DFT results

Crystal; Symmetry; System; Functional; Cell volume per atom [Å3/atom]
CrTiHf2N4; No. 10; +0.5% (100) biaxial strain; GGA-PBE; 10.6